Hf2AlN [R-3m]
functional: SevenNet-0 (machine-learned potential)
wavenumber of the lowest-lying optical phonon at the Brillouin zone centre (negative if imaginary): 93.97 cm^-1

Mn6IrCo [P-6m2], v_Mn^{×} center (site 2 of 2), 24-atom supercell, referenced to the pure elements
functional: PET-OMat-S (machine-learned potential)
E_form: 2.5 eV

BeMg2Te2Se [Cm]
functional: DFT (r2SCAN)
calculated Eg: 2.2 eV

Sr2Pd4GeBi3 [P-4m2], Pd_Bi^{×} center (5-fold site), 30-atom supercell, referenced to the pure elements
functional: DFT (PBEsol)
E_form: 1.6 eV

MgCdPt4Ga2 [Cmmm]
functional: DFT (PBEsol)
ΔHf: -0.6 eV per atom

Zr2BN [Cmcm], (001) facet, 4.8 Å thin film
functional: PET-OMat-S (machine-learned potential)
surface energy: 2.4 J/m^2

Bi2SSeI2 [Pm]
functional: rVV10
bulk modulus B: 19 GPa

Cu4Hg2SnGeS8 [Amm2]
functional: DFT (r2SCAN)
density: 5.553 g/cc
mean nearest-neighbour distance: 2.331 Å
cell length a: 7.850 Å
lattice constant b: 7.848 Å
lattice constant c: 10.71 Å
average bond length from Sn to its 4 closest atoms: 2.423 Å

Ta2TiW3Mo10 [Pmmm]
functional: rev-vdW-DF2
near-Fermi-level density of states (DOS, window half-width ≈ 0.4 eV): 0.513 states/eV per atom

HfFeRhIn [F-43m], Si_In center, 1 in every 8 substituted
functional: DFT (PBEsol)
near-Fermi-level density of states (DOS, window half-width ≈ 0.4 eV): 0.539 states/eV per atom

ZnFePO5 [P-1], Fe_i^{×} center, 32-atom supercell
functional: DFT (PBEsol)
remark: doubtful: the moment doesn't fit the electron count, so bands are partly filled on this k-mesh
total spin magnetic moment of the cell: 4.127 μ_B
maximum local spin moment: 3.539 μ_B

Cd2SSe [Cm]
functional: hybrid DFT (HSE06)
calculated width of the largest electronic gap close to EF: 1.791 eV
calculated HOMO-LUMO energy gap ΔEHL: 1.791 eV